Computed values

r²SCAN+rVV10 run on hexagonal Ti2AlC(0001) on top of cubic HfO2(111) finished: minimum interfacial distance = 2.08 Å, interface dipole Δ = 1.25 eV
r2SCAN meta-GGA run on interstitial chlorine atom at the interface of AlAs grown on (001)-oriented GaAs, 1.56×10¹⁴ cm⁻² finished: bulk-to-interface segregation energy ΔE_seg (AlAs bulk reference) = -0.02 eV, change in band lineup (AlAs minus GaAs) = 0.08 eV